Calculated properties

[r2SCAN+rVV10] BaAuI [Pnma, orthorhombic]: magnetic moment per atom = 0.00 μB per atom
[HSE06 hybrid DFT] CuMgTeI [P-421m, tetragonal]: magnetic moment per atom = 0.00 μB per atom
[r2SCAN meta-GGA] KAl11O17 [P63/mmc, hexagonal]: magnetic moment per atom = 0.00 μB per atom
[r2SCAN+rVV10] Ir4Si3As2Te3 [P-1, triclinic]: magnetic moment per atom = 0.00 μB per atom